First-principles data

Bi2FeO6Pb in R3, ordering with R3 symmetry, 29% of pairs unlike | PET-OMat-S (machine-learned potential) | bulk modulus: 88 GPa
ordered Sc4.5Al1.5N in P-3m1, at a pressure of 16 GPa | DFT-r2SCAN (remark: doubtful: the average over energy may be far from the value at the Fermi level itself, and can even change the other way) | density of states within about 0.4 eV of the Fermi level: 0.681 states/eV per atom